We ran PET-OMAD-S (machine-learned potential) on MgPt3O6 (space group Cmmm) (remark: without LO-TO splitting) and found that its highest-frequency Γ mode without LO–TO splitting is 726 cm-1.

When ZnAg2SiS4 (space group Pmn21) is calculated with LDA+U, the reciprocal of the direction-averaged inverse hole effective mass is 0.983 mₑ.

We ran LAK on Si2MoVN4 (space group P3m1) (remark: doubtful: it includes the strain energy of another functional's geometry) and found that its formation energy is -0.47 eV atom⁻¹.

When KRbPdH2 (space group Cmcm) is calculated with r²SCAN+D3(BJ), the electron effective mass is 0.35 mₑ.

When CsKCdO2 (space group C2/m) is calculated with r²SCAN+rVV10 (remark: doubtful), the reciprocal of the direction-averaged inverse hole effective mass is 2.121 mₑ.

We ran PET-OMAD-S (machine-learned potential) on ordered Sc2Te2.5S0.5 (space group P-1) and found that its formation energy is -1.31 eV atom⁻¹.

When MnCo5Pd2 (space group I4/mmm) is calculated with PBEsol (remark: without LO-TO splitting), the highest-frequency Γ mode without LO–TO splitting is 294 cm-1.

When hexagonal NbB2 (-1.6% (10-10) biaxial strain) is calculated with PBEsol+SOC (remark: without LO-TO splitting), the highest-frequency Γ mode without LO–TO splitting is 859 cm-1.

We ran PBEsol+SOC on Fe2Ni3Pt (space group P4/mmm) and found that its near-Fermi-level density of states (DOS, window half-width ≈ 0.2 eV) is 1.030 states/eV per atom, its highest spin moment of any atom is 2.656 μB and its largest magnitude of the atomic orbital moment μL is 0.059 μB.

We ran HSE06 on Ga2AlNAs2 (space group P3m1) and found that its Debye temperature from elastic constants is 340.7 K.

We ran HSE06 on ordered Cs2ZnSn0.5Si0.5 (space group Amm2) and found that its frequency of the highest optical mode at Γ in the computed cell is 323.0 cm-1 and its ΔH_mix relative to Cs2ZnSi (Cmcm) and Cs2ZnSn (Cmcm) is -2.294 meV per atom.

When ordered SbSeBr0.5Cl0.5 (space group Pm) is calculated with HSE06+D3, the mean atomic volume is 29.5 Å3/atom.